[derived from HSE06, and from the study of self-trapping (r2SCAN+rVV10, with the carrier's self-interaction removed), with any spin-orbit correction] P4S6 in P21/m: theoretical band gap, with any spin-orbit shift, less the depth of the self-trapped hole's level = 2.28 eV